DFT results

According to r2SCAN meta-GGA, the (001) surface of MnP-type NiSi [Pnma] (8.4 Å thick film) (remark: doubtful: it includes the strain energy of another functional's geometry) has a surface energy per unit area of 1.99 J/m2.